According to PBE0-D3(BJ)//ωB97X-D3(BJ), gas-phase VF homolysis to V and F (remark: not checked against measurements; a ground state's spin is unsure) has a BDE at 0 K of 5.92 eV. According to PBE0-D3(BJ)//ωB97X-D3(BJ), the gas-phase dissociation ZnH(OEt) → Zn(OEt) + H (remark: not checked against measurements) has a BDE at 0 K of 3.30 eV.